DFT results

At the r2SCAN level, filled skutterudite PrFe4Sb12 (remark: metallic, and in good metals electrons carry most of the heat) shows a Pugh ratio (K/G) of 1.26, a longitudinal acoustic velocity of 4.47 km/s, a transverse sound velocity of 2.78 km/s, an average speed of sound of 3.06 km/s, a T_Debye of 322 K and a minimum lattice thermal conductivity of 0.69 W/m·K.

At the r2SCAN level, RbAu4In6 [P-6m2] (remark: metallic, and in good metals electrons carry most of the heat) shows a Pugh ratio (K/G) of 2.73, a longitudinal acoustic velocity of 3.08 km/s, a transverse sound velocity of 1.53 km/s, an average speed of sound of 1.71 km/s, a T_Debye of 178 K and a minimum lattice thermal conductivity of 0.41 W/m·K.